{"formula": "MgSnAsP", "sg": "I212121", "case": "Eu on Mg's site, in the growth that favours it most", "xc": "r2SCAN+rVV10 with HSE06 band edges", "formation energy with Fermi level at valence band top (charge +2) [eV]": 1.64, "formation energy with Fermi level at valence band top (charge +1) [eV]": 1.20, "formation energy with Fermi level at valence band top (charge 0) [eV]": 1.72, "formation energy with Fermi level at valence band top (charge -1) [eV]": 3.99}
{"formula": "Ca2MgAs2", "sg": "Cmc2_1, no. 36", "case": "vacancy on the Mg sublattice (V_Mg), in the growth that favours it most", "xc": "r2SCAN+rVV10 with HSE06 band edges", "remark": "further charges may be stable", "formation energy with Fermi level at valence band top (charge +2) [eV]": 2.57, "formation energy with Fermi level at valence band top (charge -1) [eV]": 2.56, "formation energy with Fermi level at valence band top (charge -2) [eV]": 3.10}
{"formula": "ZnInAsTe", "sg": "R3m, no. 160", "case": "substitutional O on the As site (O_As), in the growth that favours it most", "xc": "r2SCAN+rVV10 with HSE06 band edges", "formation energy with Fermi level at valence band top (charge +1) [eV]": 1.10, "formation energy with Fermi level at valence band top (charge 0) [eV]": 1.97, "formation energy with Fermi level at valence band top (charge -1) [eV]": 2.93, "formation energy with Fermi level at valence band top (charge -2) [eV]": 4.83}
{"formula": "Mg2SnSiP4", "sg": "I-4", "case": "Ni on Sn's site, in the growth that favours it most", "xc": "r2SCAN with HSE06 band edges", "formation energy with Fermi level at valence band top (charge +2) [eV]": 2.33, "formation energy with Fermi level at valence band top (charge +1) [eV]": 2.39, "formation energy with Fermi level at valence band top (charge 0) [eV]": 2.84, "formation energy with Fermi level at valence band top (charge -1) [eV]": 3.69, "formation energy with Fermi level at valence band top (charge -2) [eV]": 5.43, "formation energy with Fermi level at valence band top (charge -3) [eV]": 8.17}